Crystal	System	Functional	Remark	Formation energy E_f at the most favorable site for OH with two neighboring trapped electrons at charge -1 [eV]
hydrogen interstitial (H_i) in a-InGaZnO₄ quenched at a rate of 270 K/ps	168-atom sample no. 2, Fermi level at the conduction band minimum, against ½H2	DD-PBE0	a learned potential made the glass; not checked against measurements; includes a lasting rearrangement of the glass	-0.60